{"compound": "LaCuSe2", "space_group": "P2_1/c", "system": "(11-1) surface", "method": "r2SCAN", "ionization energy [eV]": 4.92}
{"compound": "Na2HgO2", "space_group": "I4/mmm", "system": "(110) surface", "method": "r2SCAN+rVV10", "ionization energy [eV]": 4.97}
{"compound": "CaTa2O6", "space_group": "Pnma", "system": "(201) surface", "method": "r2SCAN", "ionization energy [eV]": 6.26}
{"compound": "Sr5Sn2As6", "space_group": "Pbam", "system": "(100) surface", "method": "r2SCAN+rVV10", "ionization energy [eV]": 3.00}
{"compound": "PrPS", "space_group": "Pnma", "system": "(001) surface", "method": "r2SCAN+rVV10", "remark": "4f levels left out", "ionization energy [eV]": 5.54}
{"compound": "Hf2ZrN4", "space_group": "Pnma", "system": "(201) surface", "method": "r2SCAN+rVV10", "ionization energy [eV]": 5.18}
{"compound": "AgAlCl4", "space_group": "I-4", "system": "(100) surface", "method": "r2SCAN+rVV10", "ionization energy [eV]": 7.74}
{"compound": "MgZn2S3", "space_group": "Cmc21", "system": "(100) surface", "method": "r2SCAN+rVV10", "ionization energy [eV]": 6.78}
{"compound": "In2SiO5", "space_group": "C2/c", "system": "(10-1) surface", "method": "r2SCAN", "ionization energy [eV]": 7.41}
{"compound": "Ga4SnSb2Se", "space_group": "I-42m", "system": "(102) surface", "method": "r2SCAN+rVV10", "ionization energy [eV]": 4.83}
{"compound": "SrCu2O2", "space_group": "I4_1/amd", "system": "(100) surface", "method": "r2SCAN", "ionization energy [eV]": 3.79}
{"compound": "PbCl2-type BaI2", "system": "(011) surface", "method": "r2SCAN+rVV10", "ionization energy [eV]": 6.31}
{"compound": "BeSiAsP", "space_group": "Cc", "system": "(010) surface", "method": "r2SCAN+rVV10", "ionization energy [eV]": 5.62}
{"compound": "Zr2O(PO4)2", "space_group": "Cmce", "system": "(100) surface", "method": "r2SCAN+rVV10", "ionization energy [eV]": 7.76}
{"compound": "Cu2SnSe2S", "space_group": "Cmc2_1", "system": "(100) surface", "method": "r2SCAN", "ionization energy [eV]": 4.87}
{"compound": "alpha-Na2PtO3", "space_group": "C2/c", "system": "(001) surface", "method": "r2SCAN", "ionization energy [eV]": 1.29}
{"compound": "Pd2Se3", "space_group": "Pmmn", "system": "(001) surface", "method": "r2SCAN+rVV10", "ionization energy [eV]": 4.88}
{"compound": "orthorhombic LaTiO3", "space_group": "Pnma", "system": "(001) surface", "method": "r2SCAN", "ionization energy [eV]": 2.68}
{"compound": "CsGdSiS4", "space_group": "P2_12_12_1", "system": "(001) surface", "method": "r2SCAN", "ionization energy [eV]": 4.00}
{"compound": "KAlO2", "space_group": "Fd-3m", "system": "(111) surface", "method": "r2SCAN", "ionization energy [eV]": 3.63}
{"compound": "Ag2HgSiSe2S2", "space_group": "Pmn21", "system": "(110) surface", "method": "r2SCAN", "ionization energy [eV]": 5.53}
{"compound": "Sb3Te2S", "space_group": "P-3m1", "system": "(0001) surface", "method": "r2SCAN+rVV10", "ionization energy [eV]": 4.55}
{"compound": "In6TeO12", "space_group": "R-3", "system": "(0001) surface", "method": "r2SCAN+rVV10", "ionization energy [eV]": 7.21}
{"compound": "CsZn4P3", "space_group": "P4/mmm", "system": "(001) surface", "method": "r2SCAN+rVV10", "ionization energy [eV]": 1.44}
{"compound": "MgFeGaO4", "space_group": "P4_122", "system": "(110) surface", "method": "r2SCAN", "ionization energy [eV]": 4.94}
{"compound": "perovskite SrCeO3", "system": "(121) surface", "method": "r2SCAN", "ionization energy [eV]": 5.51}
{"compound": "Ga2TeS2", "space_group": "Cc", "system": "(010) surface", "method": "r2SCAN+rVV10", "ionization energy [eV]": 4.99}
{"compound": "BaAg2Te2", "space_group": "Pnma", "system": "(210) surface", "method": "r2SCAN", "ionization energy [eV]": 4.74}
{"compound": "Hf3N4", "space_group": "Fd-3m", "system": "(100) surface", "method": "r2SCAN", "ionization energy [eV]": 4.69}
{"compound": "ZnInPS", "space_group": "R3m", "system": "(11-20) surface", "method": "r2SCAN", "ionization energy [eV]": 5.63}
{"compound": "GeSiSe3", "space_group": "C2/m", "system": "(001) surface", "method": "r2SCAN+rVV10", "ionization energy [eV]": 5.20}
{"compound": "Zn2NI", "space_group": "Pnma", "system": "(011) surface", "method": "r2SCAN+rVV10", "ionization energy [eV]": 6.10}